Calculated properties

crystal, symmetry, system, functional, remark, result, measured
chalcopyrite silver gallium sulfide(110), -, 8.2 Å film, PBE, -, average nearest-neighbor distance ⟨d_NN⟩ 2.333 Å; film thickness (nucleus to nucleus) 7.173 Å; closest atom–atom distance 2.211 Å, -
Be2Mn, No. 194, -, rVV10, -, electronic density of states near the Fermi level (within about 0.4 eV) 0.652 states/eV per atom, -
antiferrodistortive strontium titanate(100), -, 8.2 Å film, PBE, doubtful: it includes the strain energy of another functional's geometry, specific surface energy 0.99 J/m^2, -
rock-salt TaC, Fm-3m, "neutral C vacancy, 32-atom cell, C-rich", PBE, doubtful: it includes the strain energy of another functional's geometry, E_f 0.83 eV, -
L12 Fe3Pt(111), -, 4.2 Å film, r²SCAN, -, electronic density of states near the Fermi level (within about 0.2 eV) 0.834 states/eV per atom; electron spin polarization in an energy window around E_F -66.55 %; highest spin moment of any atom 3.146 μB, -
ordered Cd0.5Hg0.5S(11-20), No. 156, 8.4 Å film, RPBE, -, valence band maximum below the vacuum level 5.86 eV, -
ordered Zr0.5Ti0.5Si(010), No. 26, 15.5 Å film, PBE, -, work function Φ 3.73 eV, -
MoCrB2(110), No. 109, 6.4 Å film, PBE, doubtful, average nearest-neighbor distance ⟨d_NN⟩ 1.964 Å; film thickness (nucleus to nucleus) 5.298 Å; closest atom–atom distance 1.731 Å, -
B1 magnesium oxide(110), -, 8.8 Å film, LDA, -, specific surface energy 2.56 J/m^2, MgO (Fm-3m): mean surface energy = 1 J/m² (298 K)
CuAu-ordered Ga0.5Al0.5N, No. 115, "oxygen-for-nitrogen substitution (O_{N}), 1 in 16", revPBE, doubtful: it includes the strain energy of another functional's geometry, ΔE_sub -0.50 eV, -
ordered Sr0.125Ca0.875, No. 187, -, PET-OMAD-S (machine-learned potential), -, transverse acoustic velocity v_T in polycrystalline form 2.065 km s⁻¹; Debye temperature from elastic constants 197.8 K, -
CaF2-type nickel disilicide, -, -, PBEsol, -, a 5.390 Å; ρ_calc 4.871 g/cc; average nearest-neighbor distance ⟨d_NN⟩ 2.334 Å; closest atom–atom distance 2.334 Å, "a = 5.395 Å (fluorite), density = 4.83 g/cm³ (cubic, 298 K)"
ordered W0.5Mo0.5N(100), No. 44, 7.1 Å film, rev-vdW-DF2, -, calculated E_g 0.00 eV, -
beta-NaS, P63/mmc, "(11-20) surface, 8.9 Å film", PBEsol, -, electron affinity 2.60 eV, -
BiSbTe3, No. 160, "atomically thin sheet, 1 layer", r2SCAN+rVV10, doubtful, valence band maximum below the vacuum level 5.31 eV, -
6H-zinc selenide, No. 186, "lithium-for-zinc substitution (Li_{Zn}) (site 1 of 3), 1 in 18", PBEsol, -, "a 3.979 Å; cell parameter along the c axis 19.55 Å; ⟨d_NN⟩ (dopant site, 4-fold coordination) 2.465 Å; ΔV/V (per-atom volumes) -0.101 %", -